Calculated properties

r2SCAN meta-GGA predicts that a neutral P-site vacancy (site 2 of 3) in Sr2AgCu3P4 (strontium silver copper phosphide) [P-4m2, #115] (supercell size: 30 atoms) has a mean outward shift of the defect site's first shell of neighbours of 0.107 Å and a largest shift of a host atom of 0.138 Å.

DFT-LDA gives neutral interstitial Ni in RuNi3Si8 (ruthenium nickel silicide) [Fmmm, #69] (supercell size: 24 atoms) a density of states within about 0.4 eV of the Fermi level of 0.234 states/eV per atom.

GGA-PBEsol gives the (101) surface of HfTiSi [P4/nmm] (9.9 Å film) a surface energy of 2.8 J/m2.

r2SCAN+SOC predicts that a neutral Ti vacancy (site 1 of 2) in Ti2NAs [R3m] (28-atom cell, from the pure elements) (remark: doubtful: it includes the strain energy of another functional's geometry) has a formation energy of 3.8 eV.